DFT-r2SCAN run on MoTi3C3 (space group Cmcm) finished: electrical resistivity at 300 K = 39.8 micro-ohm cm
r²SCAN+U run on CrAlZnO4 (space group Imma) finished: site magnetic moment (max.) = 2.43 Bohr magnetons, μ0M = 0.00 T, magnetic energy difference ΔE = E_other − EFM (lowest-energy other order) = -14 meV per magnetic atom
r²SCAN+rVV10 run on AgInSnS4 (space group Imma), (121) surface finished: surface energy per unit area = 0.59 J/m^2
r²SCAN+U run on Mg5O10As2 (space group P-1) finished: E_form = -2.41 eV per atom
r²SCAN+U run on zircon-type gadolinium orthovanadate, element: V finished: principal component of the electric field gradient at the vanadium nucleus = -4.17 10²¹ V/m², asymmetry parameter of the electric field gradient at the vanadium site = 0.00, ⁵¹V NQCC = 5.25 MHz, highest pure quadrupole resonance frequency of V-51 = 1.12 MHz
r²SCAN+rVV10 run on Gd2Ni2Cl (space group P-6m2) (remark: the magnetic order is undecided) finished: site magnetic moment (max.) = 7.16 Bohr magnetons, μ0M = 1.65 T, unsigned degree of spin polarisation at EF = 10 %, magnetic energy difference ΔE = E_other − EFM (lowest-energy other order) = 2 meV per magnetic atom
Boltzmann equation in r²SCAN+U run on VNiO4 (space group C2/m) finished: relative contribution of phonon coherences to the lattice thermal conductivity at 300 K (BTE, r2SCAN+U) = 5.00 %, mode-averaged phonon linewidth normalized by frequency at 300 K in r2SCAN with a Hubbard U correction = 2.0 %
DFT-r2SCAN run on ScHf3N4 (space group Pm-3m) finished: current spin polarization P (majority minus minority) = 0.00 %, ħω_p (minimum over directions) = 8.02 eV, maximum plasma frequency over all directions = 8.02 eV, resistivity–MFP product = 8.3 10⁻¹⁶ Ω m², best-axis ρλ product = 8.3 10⁻¹⁶ Ω m², ρ × λ (worst-case axis) = 8.3 10⁻¹⁶ Ω m²
ensemble Monte Carlo (on r²SCAN's valleys corrected by HSE06, with an input set by hand) run on Cd2CaP2 (space group P-3m1), bands: hse06, direction: fastest, kelvin: 600, field: 100, length: 50, height: 0.9 (remark: with an input chosen by hand) finished: electron mobility parallel to the electric field at 600 K (Monte Carlo) = 320 cm² V⁻¹ s⁻¹
Boltzmann equation in r²SCAN+rVV10, with Zn's mass set to 24.3 run on chalcopyrite zinc silicon diarsenide, temperature: 300, grain: 20, mass of: Zn, mass: 24.3 finished: wave-like tunneling fraction of the lattice thermal conductivity at 300 K from the Boltzmann transport equation in r2SCAN with the mass of one element altered = 0.00 %, r2SCAN BTE 4ph share of heat-carrying phonon scattering at T = 300 K with mass substitution on one element = 13.0 %, phonon mean free path at 50% cumulative lattice thermal conductivity at 300 K (BTE, r2SCAN, one element's mass changed) = 554.1 nm, a-axis lattice thermal conductivity κ_lat at 300 K with mass substitution on one element (r2SCAN, phonon BTE) = 53.39 W/m·K, b-direction κph at 300 K from the Peierls–Boltzmann equation at the r²SCAN level, with one element assigned a different atomic mass = 53.39 W/m·K, c-axis lattice thermal conductivity at 300 K from the Boltzmann transport equation in r2SCAN with the atomic mass of one element altered = 51.39 W/m·K
DFT-r2SCAN run on In8CoCa2 (space group P4/mmm), (101) surface finished: surface energy per unit area = 0.78 J/m^2
DFT-r2SCAN run on Y2SiS (space group I41/amd), (100) surface finished: electron work function = 3.71 eV
r²SCAN, for the best-conducting or the mean polarisation run on AlMnCu2Se4 (space group I-4) finished: energy of the first plasmon for the polarisation of highest conductivity or averaged over polarisations = 1.27 eV
DFT-r2SCAN run on GaPt4Sc2Ge (space group P4/mmm) finished: magnetic moment = 0.00 μ_B/atom
DFT-HSE06 run on CdCu2GeTe2S2 (space group C2) finished: magnetic moment = 0.00 μ_B/atom
r²SCAN, Reuss's bound at 300 K run on Ir6SrB4 (space group P6/mmm) finished: Reuss bulk modulus KR at 300 K (r2SCAN) = 219.4 GPa
r²SCAN+U run on Li4MnFe3O8 (space group C2/m) finished: B0 = 127 GPa
DFT-r2SCAN run on SnCa3 (space group Pm-3m) finished: B0 = 32 GPa
r²SCAN+rVV10 run on CaGe2O3 (space group Pnma), (010) surface finished: surface energy per unit area = 0.18 J/m^2
DFT-r2SCAN run on MnRaPF (space group P4/nmm) finished: E_form = -2.16 eV per atom
r²SCAN, harmonic run on WCaN3 (space group C2/m) finished: r2SCAN frequency of the lowest optical mode at Γ (negative values denote imaginary frequencies) = 86 cm^-1, r2SCAN frequency of the highest-lying Γ phonon before the LO-TO correction = 1293 cm^-1, lowest r2SCAN phonon frequency at zone-boundary points q = G/2 (negative if imaginary) = 34 cm^-1, r2SCAN imaginary soft-mode frequency (most negative value, 0 if none) = 0 cm^-1, maximum phonon energy ħω_max (r²SCAN) = 1305 cm^-1, mean phonon wavenumber at the r²SCAN level = 404 cm^-1
HSE06 with independent particles run on Ca3SbBO3 (space group P6_3/mmc), wavelength: 589 finished: optical absorption coefficient at 589 nm (HSE06 bands) = 0 per μm, HSE06 high-frequency dielectric constant in the independent-particle approximation = 4.92, constringence from HSE06 hybrid-functional bands = 8.2
DFT-r2SCAN run on Ta2Cr3Si (space group P63/mmc), (20-21) surface, no spin finished: surface energy per unit area = 3.41 J/m^2
DFT-r2SCAN run on Ba3Al3N5 (space group P-1) finished: E_form = -1.17 eV per atom
r²SCAN, from the optical spectrum run on SrCu9Zn2 (space group I41/amd) finished: ωp,intra = 4.56 eV
DFT-HSE06 run on CrNdSrO4 (space group I4mm) (remark: 4f moments left out) finished: site magnetic moment (max.) = 2.34 Bohr magnetons, μ0M = 0.00 T, magnetic energy difference ΔE = E_other − EFM (lowest-energy other order) = -78 meV per magnetic atom
r²SCAN+rVV10 run on Bi2Ni2Pr (space group P4/nmm), (100) surface, NSP calculation finished: electron work function = 3.99 eV
DFT-r2SCAN run on Ni2Ru (space group Immm) finished: B0 = 210 GPa
r²SCAN+rVV10 run on ZnCu2SiSe3S (space group P1) finished: magnetic moment = 0.00 μ_B/atom
phonons at Γ and the response to a field (r²SCAN) run on InAl7As8 (space group F-43m) finished: static dielectric constant εs (AMSET input) = 10.7, effective polar phonon energy = 44 meV
r²SCAN+U run on V3CaO6 (space group P2_1/c) finished: mean atomic volume = 10.8 Å^3/atom
DFT-r2SCAN run on ZrCa2F8 (space group I-42m) finished: E_form = -4.15 eV per atom